- shorted FeCAP made of (111)-oriented Pca21 Hf0.5Zr0.5O2 and Ru(0001) electrodes, 6 cation planes thick, ordered alloy, hcp Ru strained to fit the film, abrupt single-domain model, polarization counted from cubic fluorite, polarized from bottom to top, with one added O atom just under cation plane 6 from the bottom (by its place in the cubic fluorite), one per 45 Å², neutral cell: LDA on r2SCAN+rVV10 geometries (remark: not checked against measurements; the added atom left the layer that it was put in) energy to add one O relative to O2 at 0 K, uncorrected -3.44 eV
- a shorted capacitor of polar (Pca21) Hf0.5Zr0.5O2 (001) between Ti-ended TiN(111) electrodes, 8 cation planes thick, ordered alloy, rock-salt TiN strained to fit the film, abrupt single-domain model, polarization counted from cubic fluorite, polarized from bottom to top, with one added O atom between cation planes 7 and 8 from the bottom, one per 79 Å², neutral cell: PBEsol on r2SCAN+rVV10 geometries (remark: not checked against measurements; the added atom left the layer that it was put in; the film became distorted at an interface) energy to add one O relative to O2 at 0 K, uncorrected -4.35 eV